Calculated properties

MgNi3F8 (space group R-3m), sheet, 1 layer by rev-vdW-DF2 -> electron affinity 6.0 eV
InGa5TeSe5, neutral indium-on-gallium antisite defect (site 1 of 5) in a sheet, 36 atoms/cell by HISS (remark: doubtful) -> electron affinity 3.5 eV
(100)-oriented AlBiO4 surface (space group Cmmm), 6.5 Å thick by HISS+SOC -> electron affinity 7.8 eV
(101)-oriented BeCu2I4 surface (space group I-42m), 5.3 Å thick by DFT (PBEsol) -> electron affinity 2.4 eV
SiSbTe3 (space group R-3), sheet, 1 layer by HSE06+D3 -> electron affinity 3.7 eV
ZrO2, (110) film, about 7 Å thick, with Se for the outermost O by hybrid DFT (HSE06) -> electron affinity 4.5 eV
(010)-oriented LaY2ScO6 surface (space group Cm), 7.4 Å thick by BEEF-vdW -> electron affinity 2.2 eV
4H-PbI2 (space group P63mc), sheet, 1 layer by rev-vdW-DF2 -> electron affinity 4.0 eV